First-principles data

## RbCrSe$_2$O$_8$ [P$\bar{3}$, trigonal], spin-parallel state
PBE0-1/3 results
net magnetic moment μ: 0.25 Bohr magnetons per atom

## OsPd$_8$ [I4/mmm, tetragonal]
HSE06 results
net magnetic moment μ: 0.68 Bohr magnetons per atom